TaMn2 (space group P63/mmc), (10-10) surface, 4.1 Å film by DFT-PBEsol (remark: doubtful) → surface energy per unit area 3.68 J m⁻²
KTl₂Bi (space group Fm3̄m, #225), (110) facet, 5.8 Å film by DFT-PBE → surface energy per unit area 0.17 J m⁻²
CdAs2 (space group I4122), In substituting for Cd, 1 in 8 by rVV10 → calculated energy separation between the highest filled and lowest empty states 0.000 eV
TaMoS₂Se₂ (space group P3m1, #156), As_S (next to 3 Ta), 1 in 8 by vdW-DF-C09 → density of states N(E) averaged over approximately EF ± 0.4 eV 0.377 states/eV per atom
Ba₂CaPbO (space group P4/mmm, #123) by MS2 (remark: doubtful: it includes the strain energy of another functional's geometry) → energy relative to the composition-weighted average of Ba₃PbO and Ca₃PbO in their Pm3̄m forms 64.38 meV per atom
TeO₃ (space group Pnma, #62), (100) facet, 10.6 Å film by DFT-PBE → ⟨dNN⟩ 1.899 angstrom, vertical distance between the film's topmost and bottommost nuclei 11.18 angstrom, minimum distance between any two atoms 1.780 angstrom
AlIn₃Se₄ (space group P1, #1), ultrathin sheet, 1 layer by DFT (LDA) → E_vac − E_VBM 5.47 eV
antifluorite Mg₂Sn (space group Fm3̄m, #225), (111) facet, 15.6 Å film by PBEsol+D3(BJ) → E_vac − E_VBM 3.38 eV
SrTe, (001) film, about 13 Å thick, with Sn for the outermost Sr by HSE06@PBE → calculated smallest direct gap 1.083 eV
bct Sn (space group I4/mmm, #139) by rSCAN → density of states N(E) averaged over approximately EF ± 0.2 eV 0.508 states/eV per atom, average Fermi velocity 15.94 10⁵ m/s
HfTiN₂ (space group P6̄m2, #187) by DFT-PBEsol → softest optical mode frequency at q = 0 (negative if unstable) 189.1 cm-1
GaAlAsSb (space group P3m1, #156), Te_Sb, under -2% of biaxial strain in the (0001) plane (on the ordered crystal's own axes), 1 in 9 by DFT-PBE → calculated width of the largest electronic gap close to EF 0.424 eV, calculated energy separation between the highest filled and lowest empty states 0.000 eV